A surface Ni atom (bonded to 4 Si, and to C and Ga of the adsorbate; 0.5 Å above the adsorbate-free surface's top heavy atom) beside intact adsorbed GaMe3 on clean NiSi(010) surface (indexed in Pnma with b as the shortest axis) (areal coverage of 0.89 per square nanometer) was studied in r²SCAN on r²SCAN+rVV10 geometries (remark: the thin slab distorts; the surface is metastable, as it has a lower form; at best metastable, as a reacted form is lower), where its Bader charge of Ni (ground state) equals -0.28 e and its Bader charge of Ni (with the core hole, counting its charge) equals 0.05 e.
Ni on Pt's site at the coherent twin boundary on (111) in Pt in Fm-3m was studied in r2SCAN meta-GGA, where its Bader charge of Ni (on the site nearest the fault plane) equals 0.63 e, its distance from Ni to its nearest atom (on the site nearest the fault plane) equals 2.703 Å, its Bader charge of Ni (far from the fault) equals 0.64 e, its distance from Ni to its nearest atom (far from the fault) equals 2.723 Å and its relaxation volume (far from the fault) equals -3.2 Å³.
Ni single atom on free-standing 1L h-BN with a 5-7-7-5 Stone-Wales defect (adsorption from the upper side, relaxed) was studied in r²SCAN+rVV10 (remark: the atom heals the defect), where its Bader charge of Ni equals 0.26 e, its Hirshfeld moment of Ni equals 0.00 μB, its net spin moment equals 0 μB, its shortest Ni-N distance equals 1.89 Å and its shortest Ni-B distance equals 2.08 Å.
Within r2SCAN meta-GGA, Ni interstitial migration in W2C in P-31m is found to have a Bader charge of Ni (in the lowest state) of -0.34 e, a magnetic moment of Ni (in the lowest state) of 0.0 μB, a relaxation volume (in the lowest state) of 9.1 Å³, a shortest Ni-C distance (in the lowest state) of 2.10 Å and a shortest Ni-W distance (in the lowest state) of 2.41 Å.
A surface Ni atom (bonded to 6 Al and 4 Ni, and to C of the adsorbate; level with the adsorbate-free surface's top heavy atom) beside intact adsorbed CO on bare NiAl (110) substrate (areal coverage of 1.08 per square nanometer) was studied in r²SCAN on r²SCAN+rVV10 geometries, where its Bader charge of Ni (ground state) equals -1.22 e and its Bader charge of Ni (with the core hole, counting its charge) equals -0.54 e.
Within r2SCAN meta-GGA, vacancy-mediated migration of Ni in TiTaN2 in I41/amd (alloy with ordered site occupancy, diffusing atom at a N lattice site, forming a pair with a missing N atom) is found to have a Bader charge of Ni (at the transition state) of -1.53 e, a magnetic moment of Ni (at the transition state) of 0.0 μB, a relaxation volume (at the transition state) of 11.8 Å³, a shortest Ni-Ti distance (at the transition state) of 2.23 Å and a shortest Ni-Ta distance (at the transition state) of 2.29 Å.
Within r²SCAN+rVV10, one Ni atom on free-standing single-layer trigonal-prismatic (1H) MoS2 with one top-face S vacancy, at 6% biaxial tensile strain (adsorption from the upper side, relaxed) is found to have a Bader charge of Ni of -0.02 e, a Hirshfeld moment of Ni of 0.33 μB, a net spin moment of 0 μB and a shortest Ni-Mo distance of 2.53 Å.
Within r²SCAN+rVV10, one Ni atom on free-standing monolayer 1H-WSe2 with one W vacancy (where it lands from below) is found to have a Bader charge of Ni of 0.39 e, a Hirshfeld moment of Ni of 0.00 μB, a net spin moment of 0 μB, a shortest Ni-Se distance of 2.32 Å and a shortest Ni-W distance of 2.86 Å.
Within r2SCAN meta-GGA, a Ni interstitial (Ni_i) in WN in Pm-3m is found to have a Bader charge of Ni of 1.04 e, a magnetic moment of Ni of 1.35 μB, a relaxation volume of 6.7 Å³ and a shortest Ni-N distance of 2.05 Å.